Crystal; Symmetry; Case; Functional; Result
C6H4B2N2SeCl6; C2/c, no. 15; -; DD-RSH-CAM with spin-orbit coupling; calculated bandgap difference (lowest direct − fundamental, DD-RSH-CAM) 0.00 eV
Ca35WN12Te18; P1; -; r²SCANh; net magnetic moment μ 0.00 μB per atom
SrMg2Ga2N4; Cm, no. 8; -; DFT (r2SCAN); compression modulus 129 GPa
Ba5Ti2N6; P-1; neutral N vacancy, N-rich; DFT (r2SCAN); defect formation enthalpy ΔHf 3.33 eV
KCa(CO3)F; P-6m2; -; hybrid DFT (HSE06); calculated electronic band gap 6.17 eV
HfTi3N4; Cmmm, no. 65; (201) surface plane; DFT (r2SCAN); specific surface energy 1.50 J m⁻²
wolframite-type ScTaO4; -; -; r²SCAN+rVV10; calculated electronic band gap 4.67 eV
TiCuAl; Amm2, no. 38; (100) surface plane; RPBE; "ΔE_H (RPBE) -0.49 eV; ΔE_S (RPBE) -2.53 eV; RPBE adsorption energy of H relative to that of S 2.03 eV"
BaCu8P4; I4/m, no. 87; -; DFT (r2SCAN); net magnetic moment μ 0.00 μB per atom
Ti2GeO6; Ibam, no. 72; (011) surface plane; DFT (r2SCAN); VBM depth below vacuum 8.17 eV
BaAg2O4; I41/a, no. 88; -; r²SCAN+U; "G 31 GPa; elastic modulus 83 GPa"
Mg2CdTeSe2; Cmc21; -; the study of doping limits (r²SCAN+rVV10, against HSE06's band edges); "n-type Fermi-level limit below EC -0.078 eV; E_pin(p-type) − E_VBM 0.13 eV"
SrMg3Cr8F48; P-1, no. 2; -; r²SCAN+U+rVV10; "G 13 GPa; elastic modulus 33 GPa"
Y31TiAg32; Im-3m, no. 229; -; DFT-LDA; compression modulus 85 GPa
Li2SnTeO6; Pnn2; -; DFT (r2SCAN); "ρ 5.42 g/cm^3; signed distance to the hull of all other phases (positive above) -12 meV/atom; E_coh 4.31 eV/atom"
CdZn2Te3; Cc; -; HSEsol; "calculated lowest direct bandgap 1.94 eV; calculated band gap with SOC 1.63 eV; ρ 5.81 g/cm^3; signed distance to the hull of all other phases (positive above) 5 meV/atom"